[DFT (PBE)] orthorhombic F2Sr, (010) facet, 7.5 Å thick film (remark: doubtful: it includes the strain energy of another functional's geometry): surface energy = 0.5 J/m^2; vs lab value: F2Sr (fluorite, Fm-3m): surface energy 0.356 J/m² (controlled cleavage)
[PET-OMat-S (machine-learned potential)] orthorhombic Al3CoTi2 (Pmm2): ΔEf = -0.4 eV/atom
[r2SCAN+D3(BJ)] orthorhombic NbReS8W2 (Pmm2), Ta atom occupying a W lattice site (TaW) (site 2 of 2), substitution level 1/4: substitutional energy = -0.8 eV
[DFT (PBEsol)] orthorhombic AuIn4 (Ccce) (remark: doubtful: it includes the strain energy of another functional's geometry): ΔEf = -0.1 eV/atom
[DFT (PBEsol)] cubic B3GaP4 (P-43m): GH = 112.4 GPa, polycrystalline Young's modulus (Hill) = 265.7 GPa, elastic constant C11 = 260.5 GPa, elastic constant C12 = 78.60 GPa, elastic constant C44 = 129.5 GPa, Poisson's ratio (Hill) = 0.182
[rSCAN] trigonal Co4FeNi (P3m1), Ga atom occupying a Co lattice site (GaCo) (site 4 of 4), biaxial ε∥ = +1% on (0001), 25% Ga: DOS within ~0.4 eV of EF = 0.766 states/eV per atom, near-EF spin polarization = -61.78 %, total magnetization of the cell = 8.427 Bohr magnetons, max. atomic spin moment ms = 2.819 Bohr magnetons
[DFT (PBEsol)] orthorhombic BiSn (Cmce), (001) facet, 6.5 Å thick film: E_vac − EF = 3.9 eV
[PBE0@PBE] monoclinic ordered Al0.2Ga0.8P0.8Sb0.2 (Cm): calculated E_gap = 2.0 eV